r2SCAN predicts that an O atom (bonded to 1 Ga and 2 Zn; 3.38 Å from the defect) at an O vacancy (charge 0; the missing O was bonded to 2 In, 1 Ga and 1 Zn; nearest metals In at 1.9 Å, Zn at 2.0 Å, Ga at 2.0 Å, In at 2.1 Å and Zn at 3.3 Å) in am-InGaZnO4 (remark: such values missed their lab check; a learned potential made the glass) has a ¹⁷O C_Q of 4.77 MHz and an EFG tensor asymmetry of 0.29.